## Ni3Ru7 [P-6m2, hexagonal]
HSE results
remark: doubtful: the cell isn't fully relaxed
formation enthalpy: 0.03 eV per atom